Calculated properties

Compound & Space group & Method & Average nearest-neighbor distance at the 14-coordinate Cu site [Å] \\
\hline
Pd$_{6}$CuIn$_{2}$ & C2/m, no. 12 & PBEsol & 2.880 \\
TaW$_{2}$Ti$_{4}$Cu$_{2}$ & C2/m, no. 12 & r2SCAN & 2.904 \\